{"formula": "MoCl5 adsorbate on the clean (111) surface of rhodium", "case": "1.01 intact molecules per nm²", "xc": "vdW-DF2", "remark": "the clean slab may have lower forms", "shortest adsorbate–surface Mo–Rh distance [angstrom]": 2.48}
{"formula": "substitutional Ni atom in the top layer of Cu(110)", "xc": "RPBE on rescaled rev-vdW-DF2 geometries", "remark": "the same calculation in rev-vdW-DF2 missed its lab check on pure metals", "substitution energy E_sub (Ni from FM bulk Ni, Cu to bulk Cu) [eV]": 0.41, "solute segregation energy (zero at the corresponding site 3.7 Å deep, negative where this site is more stable) [eV]": 0.44}
{"formula": "the reaction CH2CC(C)CHCHC* → CH2CCCHCHC* + C* on Ni/Si-terminated NiSi(111)", "xc": "rev-vdW-DF2", "remark": "not checked against measurements; the surface itself rearranges", "reaction energy E_rxn, non-interacting separate adsorbates [eV]": 0.15}
{"formula": "surface step SiF* + H* → HF* + Si* over Si-terminated CoSi2(111)", "xc": "r²SCAN+rVV10//rev-vdW-DF2", "remark": "not checked against measurements", "reaction energy E_rxn, non-interacting separate adsorbates [eV]": 2.06}
{"formula": "Ge", "sg": "Fd-3m", "case": "30° partial dislocation of Shockley type, Burgers vector 1/6⟨112⟩, line along ⟨110⟩, glide plane (111), core structure: glide set, with its core atoms paired along the line, dipole array with cores 19 Å apart", "xc": "DFT (r2SCAN)", "remark": "not checked against measurements", "minimum bond angle at the core [degrees]": 90, "θ_max at the core [degrees]": 126, "min. ΔV_Voronoi/V_bulk at the core [%]": -4.8, "max[(V_Voronoi − V_bulk)/V_bulk] over core atoms [%]": 8.5}
{"formula": "low-cristobalite SiO2(101) carrying 4.9 single silanol (≡Si–OH) sites per nm²", "case": "etch step (*O)Si(CH3)3 + H2O(g) → *OH + Si(CH3)3(OH)(g) (H2O breaking the last Si-O back bond), lateral cell size: 1.63 nm²", "xc": "r²SCAN+rVV10", "remark": "so low a frequency is only rough", "lower-bound value of the transition structure's imaginary frequency [cm^-1]": 178}
{"formula": "the product complex of the gas-phase ligand exchange TaBr5 + Al(CH3)3 → Ta(CH3)Br4 + Al(CH3)2Br", "case": "singlet", "xc": "PW6B95-D3(BJ)//ωB97X-D3(BJ)", "remark": "not checked against measurements", "ΔH_298 with respect to the isolated reactants [kJ mol⁻¹]": -116.0}
{"formula": "a-SiOCN containing 11 at.% H (Si40O40N18C10H14 cell)", "case": "reaction Si-C + H2O → Si-OH + H-C of one molecule with one Si-C bond, at one 1.98 Å bond picked for a low transition state and for a low product, with the attacked Si bonded to 2 O, 1 N and 1 C, and the leaving C to 2 H and 2 Si at angles of 97°, 109° and 140° to the bond", "xc": "rev-vdW-DF2 on r²SCAN+rVV10 geometries", "remark": "not checked against measurements; the glass is a bond-switching model", "energy of the pre-reaction complex relative to the gas-phase molecule and the bare glass [eV]": -0.58}
{"formula": "monoclinic HfO2", "case": "H–Al complex (H_i–Al_Hf), charge -1, spin 1/2, about C1 symmetry, nucleus: O with 4 Hf at 2.13 to 2.24 Å, 3.87 Å from the atom with the most spin", "xc": "r²SCAN on HSE06 geometries", "remark": "this charge is never the stable one", "electric quadrupole interaction constant eQV_zz/h of O-17 [MHz]": -0.82, "site spin magnetisation (Voronoi-cell integration) [electrons]": 0.044}
{"formula": "one Li atom on free-standing single-layer 1H-MoS2 with 2 S vacancies at nearest separation across the two faces, at +4% (tensile) biaxial strain", "xc": "HSE06+rVV10 on r²SCAN+rVV10 geometries", "remark": "the same calculation in r2SCAN+rVV10 missed its lab check", "E_ads at the most favorable site, referenced to the isolated atom, positive for binding [eV]": 3.16, "penetration transition-state energy vs. free atom [eV]": -1.40, "most favorable site energy, adatom on the perfect sheet as reference [eV]": -0.53, "transition-state energy for passing through the sheet, relative to an adatom on the pristine sheet [eV]": 1.23}
{"formula": "bare Mo(110)", "case": "reaction AlEt3 → AlEt2* + Et* (AlEt3 = triethylaluminium) at a full inhibitor layer of (dimethylamino)trimethylsilane (bound by SiMe3(NMe2) → SiC5H14N* + ½ H2; 2.0 per nm²), 1.54 nm² cell, gas at 10 Pa", "xc": "transition-state theory on r²SCAN+rVV10", "remark": "not checked against measurements; the inhibitors move aside, over an unknown barrier; with estimated vibrations", "log10(net TOF / s⁻¹) at 150 °C, without competing reactions": 4.4, "log10(net TOF / s⁻¹) at 250 °C, without competing reactions": 4.3, "log10(net TOF / s⁻¹) at 350 °C, without competing reactions": 3.8}
{"formula": "diamond cubic Si", "sg": "Fd-3m", "case": "Cu on Si's site, charge 0, spin 1/2, about Cs symmetry, nucleus: Si with 4 Si at 2.36 to 2.37 Å, 4.46 Å from the atom with the most spin, mean of 2 alike", "xc": "hybrid DFT (HSE06)", "remark": "not the lowest state that a search found; not HSE06's ground state; may be spin-contaminated; sensitive to the k-mesh; rough, as it's sensitive to the k-mesh; the isotropic part lacks core polarization", "weakest principal silicon-29 hyperfine coupling [MHz]": -8.02, "intermediate-magnitude principal value of the ²⁹Si hyperfine tensor [MHz]": -8.76, "largest-magnitude principal component of A(²⁹Si) [MHz]": -19.8}
{"formula": "amorphous Al2O3 with 7.2×10¹⁴ OH/cm²", "case": "reaction O-H* + Hf(NMe2)4 → O-Hf(NMe2)3* + HNMe2 (Hf(NMe2)4 = tetrakis(dimethylamido)hafnium) at a full inhibitor layer of acetic acid (bound by AcOH + OH* → C2H3O2* + H2O; 5.4 per nm²), cell footprint 1.11 nm², gas pressure set to 10 Pa", "xc": "transition-state theory on rev-vdW-DF2//r²SCAN+rVV10", "remark": "not checked against measurements; a surface atom is drawn up, over an unknown barrier; one patch of a glass that a learned potential made; the reference layer relaxed to a lower form; the slab has a lower form; with estimated vibrations", "log10(net TOF / s⁻¹) at 150 °C, without competing reactions": -21.8, "log10(net TOF / s⁻¹) at 250 °C, without competing reactions": -18.7, "log10(net TOF / s⁻¹) at 350 °C, without competing reactions": -16.5}
{"formula": "gas-phase reaction HfCp2Cl2 + SiF(OH)(OSiH3)2 → Hf(OSiF(OSiH3)2)CpCl2 + CpH", "case": "second reactant: a molecular model of a silanol beside a fluoride; surface modeled: silica", "xc": "transition-state theory with Eckart tunneling on ωB97M-V//ωB97X-D3(BJ)", "remark": "not checked against measurements", "log10 of the per-collision reaction probability at 100 °C in the high-pressure limit": -14.0, "log10 of the per-collision reaction probability at 200 °C in the high-pressure limit": -12.8, "log10 of the per-collision reaction probability at 300 °C in the high-pressure limit": -12.0, "log10 of the per-collision reaction probability at 400 °C in the high-pressure limit": -11.4}
{"formula": "the reaction SiH2F* → SiH2* + F* on Ru/Si-terminated CsCl-type RuSi(110)", "xc": "harmonic transition-state theory on rev-vdW-DF2", "remark": "this method missed its lab check on barriers", "base-10 logarithm of the forward reaction rate constant in s⁻¹ at 200 °C": 3.3, "base-10 logarithm of the forward reaction rate constant in s⁻¹ at 300 °C": 4.9, "base-10 logarithm of the forward reaction rate constant in s⁻¹ at 400 °C": 6.1, "base-10 logarithm of the per-site reverse rate constant in s⁻¹ at 300 °C and unit coverages": 12.3}
{"formula": "thermal ALD of PtSi on Si-terminated PtSi(011) (axes b < a < c) from Pt(CH3)2(cod), then SiH3Cl", "case": "doses: 10 Pa for 2 s then 100 Pa for 10 s, with 5 s purges, cod: 1,5-cyclooctadiene", "xc": "a mean-field microkinetic model on RPBE//rev-vdW-DF2 (worse than guessing on published processes)", "remark": "this model missed its lab check; growth from the precursor alone may be false; the model has no sink for the precursor's carbon, so any that stays limits growth; some by-products' volatility is assumed; saturation is unsure, as dense layers rebuild the surface; no growth of PtSi, with solid SiC favoured; that may be false, as this functional puts deposition too far uphill", "net growth per cycle of platinum at a deposition temperature of 100 °C [atoms/nm²]": 0.00, "net growth per cycle of silicon at a deposition temperature of 100 °C [atoms/nm²]": 0.00}